According to r2SCAN, CuFeSc2 (P4/mmm) has a DOS at the Fermi level of 0.98 per eV per atom.
At the r2SCAN level, Mo15Se19 (R-3c) shows a DOS at the Fermi level of 0.49 per eV per atom.
At the r2SCAN shifted to the HSE06 gap level, AlPdKF6 (P312) shows a refractive index at 589 nm (E ⊥ c) of 1.47 and a RI at 589 nm (along c) of 1.42.
At the r2SCAN level, Zn4CuLa2Si3 (P-4m2) shows a Zn 3d orbital occupancy per atom of 9.9, a mean energy of the filled zinc 3d states measured from the Fermi level of -7.89 eV, a Si 3p orbital occupancy per atom of 3.6 and a mean energy of the filled silicon 3p states measured from the Fermi level of -3.20 eV.
At the r2SCAN+rVV10 level, C7H3Cl2NO (P-1) shows a mean C Bader volume of 9.6 Å3, a mean H Bader volume of 4.4 Å3, a mean O Bader volume of 16.1 Å3, a mean N Bader volume of 21.6 Å3 and a mean Cl Bader volume of 28.7 Å3.
At the r2SCAN level, InCa2 (P63/mmc) shows a formation energy from the elements of -0.44 eV atom⁻¹.
According to r2SCAN+rVV10, SnAg2LaSe4 (P2/m) has a wavelength of the reflectance dip of 570 nm and a reflectance at the dip minimum of 26 %.
According to r2SCAN, Al2PtPdSr (P4/nmm) has a DOS at the Fermi level of 0.47 per eV per atom.